Computed values

Within LAK with a full core hole on r2SCAN geometries, an O atom (of a hydroxyl; neighbours Zn at 1.94 Å (which has 4 O), Ga at 1.96 Å (5 O), Zn at 2.23 Å (5 O); H at 0.978 Å; 0.98 Å from the defect) at interstitial H (charge +1; as a hydroxyl; nearest metals Ga at 2.3 Å, Zn at 2.4 Å, Ga at 2.5 Å, Zn at 2.7 Å and Ga at 2.9 Å) in amorphous InGaZnO_x (In/Ga/Zn molar ratio 1/2/1) (remark: such values missed their lab check; a learned potential made the glass) is found to have a shift of the onset of the O K-edge absorption (relative to the same atom without the defect) of 2.10 eV and a shift of the centroid of the O K-edge absorption (relative to the same atom without the defect) of 0.94 eV. Within LAK with a full core hole on r2SCAN geometries, an O atom (neighbours Zn at 1.98 Å (which has 4 O), In at 2.07 Å (4 O), Zn at 2.09 Å (4 O), Zn at 2.13 Å (4 O); 2.54 Å from the defect) at an O vacancy (charge +2; the missing O was bonded to 2 In and 2 Zn; nearest metals In at 2.5 Å, Zn at 2.6 Å, Zn at 2.6 Å, Zn at 2.6 Å and In at 2.7 Å) in amorphous InGaZnO_x (In/Ga/Zn molar ratio 5/1/6) (remark: such values missed their lab check; a learned potential made the glass) is found to have a shift of the onset of the O K-edge absorption (relative to the same atom without the defect) of -0.82 eV and a shift of the centroid of the O K-edge absorption (relative to the same atom without the defect) of -0.23 eV. Within LAK with a full core hole on r2SCAN geometries, an O atom (of a hydroxyl; neighbours Ga at 1.97 Å (which has 5 O), Zn at 2.10 Å (4 O), Zn at 2.21 Å (4 O); H at 0.971 Å; 0.97 Å from the defect) at interstitial H (charge +1; as a hydroxyl; nearest metals Ga at 2.3 Å, Zn at 2.4 Å, Zn at 2.5 Å, Zn at 2.6 Å and In at 3.1 Å) in amorphous InGaZnO_x (In/Ga/Zn molar ratio 1/1/2) (remark: such values missed their lab check; a learned potential made the glass) is found to have a shift of the onset of the O K-edge absorption (relative to the same atom without the defect) of 1.42 eV and a shift of the centroid of the O K-edge absorption (relative to the same atom without the defect) of 0.44 eV. Within LAK with a full core hole on r2SCAN geometries, an O atom (neighbours Zn at 1.91 Å (which has 4 O), Zn at 2.06 Å (5 O), In at 2.15 Å (5 O), In at 2.35 Å (6 O); 1.79 Å from the defect) at an O vacancy (charge +2; the missing O was bonded to 1 In, 1 Ga and 1 Zn; nearest metals In at 2.1 Å, Ga at 2.3 Å, Zn at 2.4 Å, In at 3.0 Å and In at 3.4 Å) in amorphous-phase InGaZnO4 (remark: such values missed their lab check; a learned potential made the glass) is found to have a shift of the onset of the O K-edge absorption (relative to the same atom without the defect) of -0.22 eV and a shift of the centroid of the O K-edge absorption (relative to the same atom without the defect) of -0.19 eV. The O atom (of those within 4 Å) whose 1s level changes most at an O vacancy (charge 0) in amorphous InGaZnO_x (In/Ga/Zn molar ratio 1/3/6) was studied in r2SCAN with a full core hole (remark: such values missed their lab check; a learned potential made the glass; some sites may ionize in a larger cell; some sites include a lasting rearrangement of the glass), where its shift of the onset of the O K-edge absorption (relative to the same atom without the defect, mean over 17 sites) equals -0.33 eV, its shift of the onset of the O K-edge absorption (relative to the same atom without the defect, lowest of 17 sites) equals -0.82 eV, its shift of the onset of the O K-edge absorption (relative to the same atom without the defect, highest of 17 sites) equals 0.29 eV, its scatter (1σ) of the shift of the onset of the O K-edge absorption (over 17 sites) equals 0.29 eV, its shift of the onset of the O K-edge absorption (relative to the same atom without the defect, mean over the 3 sites where it's bonded to 2 Ga and 1 Zn) equals -0.31 eV and its shift of the onset of the O K-edge absorption (relative to the same atom without the defect, mean over the 6 sites where it's bonded to 1 Ga and 3 Zn) equals -0.40 eV. Within LAK with a full core hole on r2SCAN geometries, an O atom (neighbours Zn at 1.94 Å (which has 4 O), In at 2.01 Å (5 O), In at 2.10 Å (6 O), Zn at 2.19 Å (4 O); 2.2 Å from the defect) at an O vacancy (charge +2; the missing O was bonded to 2 In, 1 Ga and 1 Zn; nearest metals Zn at 2.1 Å, In at 2.4 Å, Ga at 2.5 Å, In at 2.7 Å and Zn at 3.3 Å) in amorphous InGaZnO_x (In/Ga/Zn molar ratio 3/1/1) (remark: such values missed their lab check; a learned potential made the glass; includes a lasting rearrangement of the glass) is found to have a shift of the onset of the O K-edge absorption (relative to the same atom without the defect) of 0.14 eV and a shift of the centroid of the O K-edge absorption (relative to the same atom without the defect) of -0.08 eV. The O atom (of those within 4 Å) whose 1s level changes most at an O vacancy (charge 0) in amorphous In-Ga-Zn oxide (In:Ga:Zn = 1:1:4) was studied in r2SCAN with half a core hole (remark: such values missed their lab check; a learned potential made the glass; some sites may ionize in a larger cell; some sites include a lasting rearrangement of the glass), where its shift of the onset of the O K-edge absorption (relative to the same atom without the defect, mean over 16 sites) equals -0.37 eV, its shift of the onset of the O K-edge absorption (relative to the same atom without the defect, lowest of 16 sites) equals -0.96 eV, its shift of the onset of the O K-edge absorption (relative to the same atom without the defect, highest of 16 sites) equals 0.22 eV, its scatter (1σ) of the shift of the onset of the O K-edge absorption (over 16 sites) equals 0.36 eV, its shift of the onset of the O K-edge absorption (relative to the same atom without the defect, mean over the 4 sites where it's bonded to 1 Ga and 3 Zn) equals -0.18 eV and its shift of the onset of the O K-edge absorption (relative to the same atom without the defect, mean over the 4 sites where it's bonded to 4 Zn) equals -0.43 eV. Within LAK with a full core hole on r2SCAN geometries, an O atom (neighbours Ga at 1.82 Å (which has 4 O), Ga at 1.91 Å (5 O), Ga at 1.93 Å (5 O); 2.64 Å from the defect) at an O vacancy (charge +2; the missing O was bonded to 3 Ga; nearest metals Ga at 2.6 Å, Ga at 2.8 Å, Ga at 2.8 Å, Ga at 3.0 Å and Ga at 3.2 Å) in amorphous-phase Ga2O3 (remark: such values missed their lab check; a learned potential made the glass) is found to have a shift of the onset of the O K-edge absorption (relative to the same atom without the defect) of -0.39 eV and a shift of the centroid of the O K-edge absorption (relative to the same atom without the defect) of -0.35 eV. Within r2SCAN with a full core hole, an O atom (neighbours In at 2.17 Å (which has 4 O), In at 2.20 Å (6 O), In at 2.21 Å (5 O), In at 2.42 Å (5 O); 2.63 Å from the defect) at an O vacancy (charge 0; the missing O was bonded to 3 In; nearest metals In at 1.8 Å, In at 2.2 Å, In at 2.3 Å, In at 2.8 Å and Ga at 3.8 Å) in amorphous In-Ga-O with In:Ga = 3:1 (remark: such values missed their lab check; a learned potential made the glass) is found to have a shift of the onset of the O K-edge absorption (relative to the same atom without the defect) of -0.53 eV and a shift of the centroid of the O K-edge absorption (relative to the same atom without the defect) of -0.27 eV. Within r2SCAN with half a core hole, an O atom (neighbours In at 2.06 Å (which has 4 O), In at 2.07 Å (5 O), In at 2.17 Å (5 O); 2.08 Å from the defect) at an O vacancy (charge +2; the missing O was bonded to 2 In and 1 Ga; nearest metals In at 2.3 Å, In at 2.4 Å, Ga at 2.6 Å, Zn at 3.4 Å and Ga at 3.5 Å) in amorphous In-Ga-Zn oxide (In:Ga:Zn = 3:1:2) (remark: such values missed their lab check; a learned potential made the glass) is found to have a shift of the onset of the O K-edge absorption (relative to the same atom without the defect) of -0.68 eV and a shift of the centroid of the O K-edge absorption (relative to the same atom without the defect) of -0.05 eV. An O atom (neighbours Zn at 2.05 Å (which has 4 O), In at 2.13 Å (5 O), In at 2.13 Å (5 O), In at 2.14 Å (6 O); 2.67 Å from the defect) at an O vacancy (charge 0; the missing O was bonded to 3 In and 1 Zn; nearest metals Zn at 1.9 Å, In at 2.1 Å, In at 2.2 Å, In at 2.7 Å and Zn at 3.3 Å) in amorphous In-Zn-O with In:Zn = 1:1 was studied in LAK with a full core hole on r2SCAN geometries (remark: such values missed their lab check; a learned potential made the glass; the structure isn't a minimum in HSE06; it may ionize in a larger cell), where its shift of the onset of the O K-edge absorption (relative to the same atom without the defect) equals -0.66 eV and its shift of the centroid of the O K-edge absorption (relative to the same atom without the defect) equals -0.07 eV. An O atom (of a hydroxyl; neighbours In at 2.11 Å (which has 5 O), In at 2.15 Å (5 O); H at 0.990 Å; 0.99 Å from the defect) at interstitial H (charge +1; as a hydroxyl; nearest metals In at 2.6 Å, In at 2.6 Å, In at 2.7 Å, In at 3.2 Å and In at 3.5 Å) in amorphous In-Ga-Zn oxide (In:Ga:Zn = 4:1:1) was studied in r2SCAN with half a core hole (remark: such values missed their lab check; a learned potential made the glass; the structure isn't a minimum in HSE06), where its shift of the onset of the O K-edge absorption (relative to the same atom without the defect) equals 1.76 eV and its shift of the centroid of the O K-edge absorption (relative to the same atom without the defect) equals 1.58 eV.